The (1 0 1) surface of SrS2 (space group I4/mcm) (outermost layer a half layer of Sr, subsurface S, from the bulk band edges) was studied in HSE06, where its E_vac − E_VBM equals 3.97 eV.
The (10-11) surface of Ca2MgO3 (space group P-3m1) (outermost layer a half layer of Ca, subsurface O and Mg, from the bulk band edges) was studied in r2SCAN, where its E_vac − E_VBM equals 3.78 eV.
The (0 1 0) surface of Na2TiCl4 (space group Pbam) (outermost layer Cl, subsurface Na, from the bulk band edges) was studied in r2SCAN+U, where its E_vac − E_VBM equals 4.32 eV.
Within r2SCAN, the (1 1 0) surface of Bi3TaO7 (space group C2221) (outermost layer a half layer of O, subsurface Bi, Bi, a half layer of O and O, from the bulk band edges) is found to have an E_vac − E_VBM of 5.16 eV.
Within r2SCAN, the (1 0 0) surface of olivine-type Na2ZnCl4 (outermost layer Na, subsurface 2 Cl, from the bulk band edges) is found to have an E_vac − E_VBM of 7.21 eV.
The (10-12) surface of BaAgSb (space group P63/mmc) (outermost layer AgSb, subsurface 2 Ba, from the bulk band edges) was studied in r2SCAN+rVV10, where its E_vac − E_VBM equals 3.19 eV.
Within r2SCAN, the (100) surface of SrGa2O4 (space group P21/c) (ending in O over O and Ga, from the bulk band edges) is found to have an E_vac − E_VBM of 6.67 eV.
Within HSE06, the (100) surface of Ca2Hf3O8 (space group C2/m) (ending in Ca over 4 O, from the bulk band edges) is found to have an E_vac − E_VBM of 5.19 eV.